DFT results

* Mg₃WO₆ (P2₁/c, No. 14): r2SCAN+rVV10 Wad on Ag(111) (r²SCAN+rVV10) 0.66 J/m², interface energy with Ag(111) (r2SCAN+rVV10) 1.91 J/m², wetting ratio with the silver (111) surface calculated using r2SCAN with the rVV10 van der Waals correction 0.28
* wurtzite-stannite Cu2CdGeS4 (Pmn21): r2SCAN+rVV10 Wad on Ag(111) (r²SCAN+rVV10) 0.78 J/m², interface energy with Ag(111) (r2SCAN+rVV10) 0.78 J/m², wetting ratio with the silver (111) surface calculated using r2SCAN with the rVV10 van der Waals correction 0.33
* ZnH8C6O4 (P-1): r2SCAN+rVV10 Wad on Ag(111) (r²SCAN+rVV10) 0.25 J/m², interface energy with Ag(111) (r2SCAN+rVV10) 1.02 J/m², wetting ratio with the silver (111) surface calculated using r2SCAN with the rVV10 van der Waals correction 0.10